Simulation summary

compound, functional, remark, result
ligand-exchange pathway from MoCl5 + Zn(C2H5)2 to Mo(C2H5)Cl4 + Zn(C2H5)Cl in the gas phase, ωB97M-V//ωB97X-D3(BJ), not checked against measurements, reaction enthalpy at 298 K -111.1 kJ/mol; Gibbs energy of reaction at 100 °C and 1 bar -106.9 kJ/mol; Gibbs energy of reaction at 200 °C and 1 bar -106.1 kJ/mol; Gibbs energy of reaction at 300 °C and 1 bar -105.4 kJ/mol; Gibbs energy of reaction at 400 °C and 1 bar -104.8 kJ/mol
the gas-phase reaction CH3N(CH3)CH2CHNCH3 → HN(CH3)2 + CH2CHNCH2, CCSD(T)//PBE0-D3(BJ), not checked against measurements, reaction enthalpy at 298 K 80.1 kJ/mol
gas-phase reaction MoOBr4 → MoBr4 + O, CCSD(T)//PBE0-D3(BJ), not checked against measurements, reaction enthalpy at 298 K 449.2 kJ/mol
gas-phase reaction GeH3(NH2) → GeH2 + NH3, ωB97M-V//PBE0-D3(BJ), not checked against measurements, reaction enthalpy at 298 K 136.5 kJ/mol; Gibbs energy of reaction at 298 K and 1 bar 96 kJ/mol; Gibbs energy of reaction at 500 K and 1 bar 68 kJ/mol; Gibbs energy of reaction at 700 K and 1 bar 41 kJ/mol